Calculated properties

Y4Ir2Zn in R-3m by DFT-r2SCAN -> Bader volume averaged over Y sites 16.6 Å³, Bader volume averaged over Ir sites 37.0 Å³, Bader volume averaged over Zn sites 20.9 Å³
LiBaIn in I4/mmm, No. 139 by DFT-r2SCAN -> ρ × λ (worst axis) 312 ×10⁻¹⁶ Ω m²
SrMn2Pt3 in P6/mmm, No. 191 by DFT-r2SCAN -> mean atomic volume 18.8 Å^3/atom
Sc2WC3 in Pbam by DFT-r2SCAN -> Sc 3d orbital occupancy per atom 1.8, centroid of the occupied Sc 3d PDOS (EF = 0) -3.08 eV, W 5d orbital occupancy per atom 4.7, centroid of the occupied W 5d PDOS (EF = 0) -4.22 eV, C 2p orbital occupancy per atom 3.3, centroid of the occupied C 2p PDOS (EF = 0) -4.31 eV
CaScNi2Al4 in Amm2, No. 38 by DFT-r2SCAN -> interband part of Im ε(ω) at a photon energy of 0.5 eV 71, interband part of Im ε(ω) at a photon energy of 0.75 eV 35, interband part of Im ε(ω) at a photon energy of 1 eV 25, interband part of Im ε(ω) at a photon energy of 1.25 eV 22, interband part of Im ε(ω) at a photon energy of 1.5 eV 19, interband part of Im ε(ω) at a photon energy of 2 eV 19
RaY2F8 in C2/m, No. 12 by r2SCAN shifted to the HSE06 gap -> refractive index in the long-wavelength limit 1.55, high-frequency relative permittivity 2.40, refractive index at 589 nm 1.56, optical anisotropy Δn in the long-wavelength limit 0.015, birefringence Δn at 589 nm 0.016, Abbe number 100
LiGaI3 in P21/m, No. 11 by r2SCAN+rVV10 -> 46 component of the elastic stiffness tensor in Voigt notation 1.1 GPa
Y2Cu2P3 in C2/m, No. 12 by DFT-r2SCAN -> R(450 nm) 42 %, R(550 nm) 46 %, R(633 nm) 45 %, R(650 nm) 45 %
C8H14CaN4O8S2 in P-1, No. 2 by r2SCAN+rVV10 -> Vzz at the Ca nucleus -0.57 ×10²¹ V/m², (Vxx − Vyy)/Vzz at the Ca site 0.86, absolute value of the nuclear quadrupole coupling constant of calcium 0.562 MHz, highest Ca NQR frequency 0.111 MHz
Sr2RhPdIn4 in Amm2, No. 38 by DFT-r2SCAN -> mean atomic volume 24.4 Å^3/atom
Y2MgMnC in P4/mmm, No. 123 by DFT-r2SCAN -> d ln μ/d ln V of the magnetic moment μ 0.83, modulus of hydrostatic compression 75.9 GPa
rhombohedral FeF3 in R-3c by r2SCAN+U -> ⟨q_Bader⟩(Fe) 2.18 e, ⟨q_Bader⟩(F) -0.73 e